Cd3MnS4 (P3m1); r2SCAN; calculated Eg (direct): 1.65 eV